gaseous Mo(NtBu)2(NMe2)2⁻, doublet, anion of: bis(tert-butylimido)bis(dimethylamido)molybdenum
functional: ωB97X-D3(BJ)
Hirshfeld spin population of each N(CH₃)₂ group: 0.08